Computed values

* reaction NbCp(CO)4(g) + 2 SiH4(g) → NbSi2(s) + 5/2 C2H2(g) + 4 CO(g) + 4 H2(g): RPBE//rev-vdW-DF2 (remark: this method missed its lab check, putting depositions too far uphill) electronic contribution to the reaction energy 6.70 eV, free energy change of the reaction at 200 °C, 1 bar of each gas 1.21 eV, free energy change of the reaction at 300 °C, 1 bar of each gas 0.18 eV, free energy change of the reaction at 400 °C, 1 bar of each gas -0.85 eV
* reaction 1/2 Ni2Si(s) + Si2Cl6(g) → NiSi(s) + 3/2 SiCl4(g): rev-vdW-DF2 (remark: not checked against measurements) electronic contribution to the reaction energy -0.29 eV, free energy change of the reaction at 200 °C, 1 bar of each gas -0.54 eV, free energy change of the reaction at 300 °C, 1 bar of each gas -0.58 eV, free energy change of the reaction at 400 °C, 1 bar of each gas -0.63 eV
* net deposition reaction RuF5 (g) + 5⁄6 (CH3)2NNH2 (g) -> Ru (s) + 5⁄3 HCN (g) + 5 HF (g): RPBE//rev-vdW-DF2 (remark: this method missed its lab check, putting depositions too far uphill) electronic contribution to the reaction energy -2.08 eV, free energy change of the reaction at 200 °C, 1 bar of each gas -5.59 eV, free energy change of the reaction at 300 °C, 1 bar of each gas -6.25 eV, free energy change of the reaction at 400 °C, 1 bar of each gas -6.92 eV
* reaction Mo(N(CH3)2)4(g) + 8/3 SiH4(g) → Mo(s) + 8/3 SiH3N(CH3)2(g) + 2/3 N2(g) + 8/3 CH4(g): rev-vdW-DF2 (remark: this method missed its lab check, putting depositions too far uphill) electronic contribution to the reaction energy -3.76 eV, free energy change of the reaction at 200 °C, 1 bar of each gas -5.43 eV, free energy change of the reaction at 300 °C, 1 bar of each gas -5.79 eV, free energy change of the reaction at 400 °C, 1 bar of each gas -6.15 eV
* reaction ScCp3(g) + 3 Al(C2H5)3(g) → Al3Sc(s) + 3 CpH(g) + 9 C2H4(g) + 3 H2(g): optB88-vdW//rev-vdW-DF2 (remark: this method missed its lab check, putting depositions too far uphill) electronic contribution to the reaction energy 9.72 eV, free energy change of the reaction at 200 °C, 1 bar of each gas 1.59 eV, free energy change of the reaction at 300 °C, 1 bar of each gas 0.13 eV, free energy change of the reaction at 400 °C, 1 bar of each gas -1.31 eV
* reaction NiCp(NO)(g) + 6 SiH2Cl2(g) → NiSi2(s) + CpH(g) + 4 SiHCl3(g) + 7/2 H2(g) + NO(g): r2SCAN+rVV10//rev-vdW-DF2 (remark: this method missed its lab check, putting depositions too far uphill) electronic contribution to the reaction energy -0.77 eV, free energy change of the reaction at 200 °C, 1 bar of each gas -2.04 eV, free energy change of the reaction at 300 °C, 1 bar of each gas -2.27 eV, free energy change of the reaction at 400 °C, 1 bar of each gas -2.52 eV
* reaction of gaseous MoF5 with 13/4 SiH3N(CH3)2(g) to give solid MoSi2, 5/4 SiF4(g), 13/4 CH3NCH2(g) and 13/2 H2(g): r2SCAN+rVV10//rev-vdW-DF2 (remark: this method missed its lab check, putting depositions too far uphill) electronic contribution to the reaction energy -2.59 eV, free energy change of the reaction at 200 °C, 1 bar of each gas -6.86 eV, free energy change of the reaction at 300 °C, 1 bar of each gas -7.60 eV, free energy change of the reaction at 400 °C, 1 bar of each gas -8.34 eV
* reaction Ir(EtCp)(chd)(g) + 13 (CH3)2NNH2(g) → Ir(s) + 13 CH3NCH2(g) + 13 HCN(g) + 43/2 H2(g), chd: 1,3-cyclohexadiene: rev-vdW-DF2 (remark: this method missed its lab check, putting depositions too far uphill) electronic contribution to the reaction energy 23.84 eV, free energy change of the reaction at 200 °C, 1 bar of each gas -5.89 eV, free energy change of the reaction at 300 °C, 1 bar of each gas -10.77 eV, free energy change of the reaction at 400 °C, 1 bar of each gas -15.72 eV
* reaction 2 Ru(dmbd)(CO)3(g) + Si3H8(g) → Ru2Si3(s) + 6 C2H2(g) + 6 CO(g) + 8 H2(g), dmbd: 2,3-dimethylbutadiene: r2SCAN+rVV10//rev-vdW-DF2 (remark: this method missed its lab check, putting depositions too far uphill) electronic contribution to the reaction energy 18.72 eV, free energy change of the reaction at 200 °C, 1 bar of each gas 5.81 eV, free energy change of the reaction at 300 °C, 1 bar of each gas 3.51 eV, free energy change of the reaction at 400 °C, 1 bar of each gas 1.21 eV
* reaction 2 Al3Ti(s) + AlH(CH3)2(g) → 2 TiC(s) + 7 Al(s) + 7/2 H2(g): rev-vdW-DF2 (remark: this method missed its lab check, putting depositions too far uphill) electronic contribution to the reaction energy -0.32 eV, free energy change of the reaction at 200 °C, 1 bar of each gas -1.97 eV, free energy change of the reaction at 300 °C, 1 bar of each gas -2.21 eV, free energy change of the reaction at 400 °C, 1 bar of each gas -2.44 eV
* reaction IrCp(CO)2(g) + AlI3(g) + 1/2 H2(g) → IrAl(s) + CpH(g) + 2 CO(g) + 3/2 I2(g): RPBE//rev-vdW-DF2 (remark: this method missed its lab check, putting depositions too far uphill) electronic contribution to the reaction energy 2.19 eV, free energy change of the reaction at 200 °C, 1 bar of each gas 0.88 eV, free energy change of the reaction at 300 °C, 1 bar of each gas 0.62 eV, free energy change of the reaction at 400 °C, 1 bar of each gas 0.37 eV
* reaction TiF4(g) + 5/2 [AlI3]2(g) + 13/2 H2(g) → Al3Ti(s) + 2 AlF2I(g) + 13 HI(g): r2SCAN+rVV10//rev-vdW-DF2 (remark: this method missed its lab check, putting depositions too far uphill) electronic contribution to the reaction energy 14.26 eV, free energy change of the reaction at 200 °C, 1 bar of each gas 10.11 eV, free energy change of the reaction at 300 °C, 1 bar of each gas 9.35 eV, free energy change of the reaction at 400 °C, 1 bar of each gas 8.61 eV
* reaction Ta(CH3)3Cl2(g) + 2 SiH3N(CH3)2(g) → TaSi2(s) + 2 CH3NCH2(g) + 3/2 H2(g) + 3 CH4(g) + 2 HCl(g): rev-vdW-DF2 (remark: this method missed its lab check, putting depositions too far uphill) electronic contribution to the reaction energy 0.30 eV, free energy change of the reaction at 200 °C, 1 bar of each gas -2.93 eV, free energy change of the reaction at 300 °C, 1 bar of each gas -3.55 eV, free energy change of the reaction at 400 °C, 1 bar of each gas -4.17 eV
* the reaction RhF6(g) + 3 H2O(g) → Rh(s) + 3/2 O2(g) + 6 HF(g): RPBE//rev-vdW-DF2 (remark: this method missed its lab check, putting depositions too far uphill) electronic contribution to the reaction energy -0.27 eV, free energy change of the reaction at 200 °C, 1 bar of each gas -2.78 eV, free energy change of the reaction at 300 °C, 1 bar of each gas -3.26 eV, free energy change of the reaction at 400 °C, 1 bar of each gas -3.74 eV
* reaction 2 Ni(iPr-dad)2(g) + SiHCl3(g) → Ni2Si(s) + 4 CH3CHCH2(g) + 4 CH3CN(g) + 4 C2H4(g) + 4 HCN(g) + 3 H2(g) + 3 HCl(g), iPr-dad: 1,4-diisopropyl-1,4-diazabutadiene: r2SCAN+rVV10//rev-vdW-DF2 (remark: this method missed its lab check, putting depositions too far uphill) electronic contribution to the reaction energy 17.80 eV, free energy change of the reaction at 200 °C, 1 bar of each gas 0.72 eV, free energy change of the reaction at 300 °C, 1 bar of each gas -2.38 eV, free energy change of the reaction at 400 °C, 1 bar of each gas -5.48 eV
* reaction CoH(PF3)4(g) + 3 SiH2Cl2(g) → CoSi(s) + 2 SiHCl3(g) + 4 PF3(g) + 5/2 H2(g): optB88-vdW//rev-vdW-DF2 (remark: this method missed its lab check, putting depositions too far uphill) electronic contribution to the reaction energy 0.83 eV, free energy change of the reaction at 200 °C, 1 bar of each gas -2.48 eV, free energy change of the reaction at 300 °C, 1 bar of each gas -3.09 eV, free energy change of the reaction at 400 °C, 1 bar of each gas -3.70 eV
* the reaction Ta(CH3O)5(g) + 3 Al(CH3)3(g) → Al3Ta(s) + 3/2 CH3OH(g) + 7/2 CO(g) + 9 CH4(g): RPBE//rev-vdW-DF2 (remark: this method missed its lab check, putting depositions too far uphill) electronic contribution to the reaction energy 0.63 eV, free energy change of the reaction at 200 °C, 1 bar of each gas -5.11 eV, free energy change of the reaction at 300 °C, 1 bar of each gas -6.22 eV, free energy change of the reaction at 400 °C, 1 bar of each gas -7.30 eV
* reaction Co(acac)3(g) + 2 SiH4(g) → CoSi2(s) + 6 C2H4(g) + 3 CO2(g) + 5/2 H2(g), acac: acetylacetonate: RPBE//rev-vdW-DF2 (remark: this method missed its lab check, putting depositions too far uphill) electronic contribution to the reaction energy 0.21 eV, free energy change of the reaction at 200 °C, 1 bar of each gas -6.21 eV, free energy change of the reaction at 300 °C, 1 bar of each gas -7.46 eV, free energy change of the reaction at 400 °C, 1 bar of each gas -8.70 eV
* reaction Ni(PF3)4(g) + SiH3N(CH3)2(g) → NiSi(s) + 4 PF3(g) + CH3NCH2(g) + 2 H2(g): r2SCAN+rVV10//rev-vdW-DF2 (remark: this method missed its lab check, putting depositions too far uphill) electronic contribution to the reaction energy 3.13 eV, free energy change of the reaction at 200 °C, 1 bar of each gas -0.74 eV, free energy change of the reaction at 300 °C, 1 bar of each gas -1.44 eV, free energy change of the reaction at 400 °C, 1 bar of each gas -2.13 eV
* the reaction CH3CH2OH(g) → 1/2 CO2(g) + 3/2 CH4(g): optB88-vdW//rev-vdW-DF2 (remark: not checked against measurements) electronic contribution to the reaction energy -0.71 eV, free energy change of the reaction at 200 °C, 1 bar of each gas -1.40 eV, free energy change of the reaction at 300 °C, 1 bar of each gas -1.52 eV, free energy change of the reaction at 400 °C, 1 bar of each gas -1.63 eV